{"compound": "MgAl2Ge3", "space_group": "P2/m", "method": "r²SCAN", "share of sunlight that a flat surface absorbs [%]": 14, "plasmonic quality −ε1/ε2 at 300 nm": 2.72, "reflectance at 300 nm [%]": 85, "transmittance of daylight through a film 10 nm thick [%]": 12, "contrast of the reflectance between polarisations at 300 nm [points]": 4}
{"compound": "AlSbI6", "space_group": "C2/m", "method": "r2SCAN+D4", "formation energy [eV/atom]": -0.56}
{"compound": "La2MgHfO6", "space_group": "P21/c", "method": "r²SCAN", "volume [Å³/atom]": 13.2}
{"compound": "Be1 Si1 Zr1", "space_group": "P-6m2, #187", "method": "r²SCAN", "formation energy [eV/atom]": -0.78}
{"compound": "Cr1 S2 Tl1", "space_group": "R3m, #160", "method": "r²SCAN", "remark": "the magnetic order is undecided", "magnetic moment [μB/atom]": 0.75, "lab value": "Cr1 S2 Tl1 (phase not stated): saturation moment per atom 0.497 μB (powder, 3 K)"}
{"compound": "S1 Se1 Si1", "space_group": "I212121, #24", "method": "r²SCAN", "electronic permittivity": 5.30, "lowest optical vibration at Γ [cm⁻¹]": 73, "highest vibration at Γ, with the longitudinal shift [cm⁻¹]": 547, "mean frequency of the polar vibrations [cm⁻¹]": 214}
{"compound": "wolframite InTaO4", "system": "temperature: 300", "method": "Boltzmann equation in PET-MAD, on a structure that the potential relaxed and DFT didn't", "share of the lattice thermal conductivity that is tunnelling between modes at 300 K by the Boltzmann equation in a learned potential [%]": 3, "share of the heat-carrying phonons' scattering that is by four-phonon collisions at 300 K by the Boltzmann equation in a learned potential [%]": 4, "free path beyond which half of the heat is carried at 300 K by the Boltzmann equation in a learned potential [nm]": 45.2}
{"compound": "Cl6 Hg4 Zr1", "space_group": "P-31m, #162", "method": "r2SCAN+rVV10", "volume [Å³/atom]": 24.1}
{"compound": "Er2 O7 Si2", "space_group": "C2/m, #12", "method": "r²SCAN", "formation energy [eV/atom]": -3.54}
{"compound": "Al2 Li4 Ti1", "space_group": "I4/mmm, #139", "method": "PBEsol, harmonic", "lowest optical phonon at Γ (negative if imaginary) by PBEsol [cm⁻¹]": 113, "highest phonon at Γ without the LO shift by PBEsol [cm⁻¹]": 371, "lowest phonon among the waves that double the cell (negative if imaginary) by PBEsol [cm⁻¹]": 27, "most imaginary phonon (negative, or 0 if there is none) by PBEsol [cm⁻¹]": 0, "top of the phonon spectrum by PBEsol [cm⁻¹]": 406, "mean phonon frequency by PBEsol [cm⁻¹]": 253}
{"compound": "As1 Be1 Na1", "space_group": "P63/mmc, #194", "method": "an independent-particle absorption spectrum (r2SCAN+rVV10, shifted to HSE06's gap)", "birefringence at 589 nm": 0.341, "refractive index at 589 nm": 3.10, "calculated height of the onset of absorption above the band gap [eV]": 0.61}
{"compound": "Ca1 H6 Ir1 Li1", "space_group": "P3m1, #156", "method": "r²SCAN", "formation energy [eV/atom]": -0.54}